compound, space group, case, theory, remark, result
WO3, P2_1/c, point defect Mn_{i}, DFT-HSE06, a lower state may be missing; a less sure level; less sure for a partly filled d or f shell; an unsure finite-size correction; the host's gap is unsure; this method missed its lab check, ε(7+/4+) − Ev 0.62 eV; Ec − ε(7+/4+) 2.55 eV
ordered Hf0.5Zr0.5O2, Cmmm, point defect La_{Zr}, DFT-HSE06, less sure for a partly filled d or f shell; the host's gap may be too narrow; not checked against measurements, ε(1+/1-) − Ev 0.64 eV
diamond cubic Si, Fd-3m, "Te_{Si}-Bi_{Si} pair, net spin moment: 0 μB for charge +3, 1 μB for charge +2", DFT-r2SCAN, one charge is never the lowest (negative U); the pair isn't bound at some charges; one charge would lose its carrier to a band; this method missed its lab check, ε(3+/2+) − Ev -0.10 eV; Ec − ε(3+/2+) 0.88 eV
cesium adatom on free-standing monolayer hexagonal BN, -, -, r2SCAN+rVV10, the electrons may not be bound; such values missed their lab check, ε(1+/0) − Ev 3.06 eV; defect level ε(+1/0) with respect to the vacuum level -2.98 eV
zinc-blende GaAs, -, "point defect Rh_{i}, net spin moment: 1 μB for charge 0, 0 μB for charge -1", HISS, this method missed its lab check, ε(0/1-) − Ev 1.35 eV; Ec − ε(0/1-) 0.37 eV
wurtzite AlN, P6_3mc, "point defect Pd_{Al}, net spin moment: 2 μB for charge +1, 3 μB for charge 0", HISS, this method missed its lab check, ε(1+/0) − Ev 1.36 eV; Ec − ε(1+/0) 5.26 eV
diamond (C), -, "point defect C_{i}, spin magnetic moments of 1 and 0 μB in charge states -1 and -2, respectively, metastable in charge state -1", DFT-HSE06, -, ε(1-/2-) − Ev 4.93 eV; Ec − ε(1-/2-) 0.36 eV
3C-SiC, -, "point defect Cu_{Si}, net spin moment: 3 μB for charge 0, 2 μB for charge -1", HISS, the spin is unsure; this method missed its lab check, ε(0/1-) − Ev 1.64 eV; Ec − ε(0/1-) 1.11 eV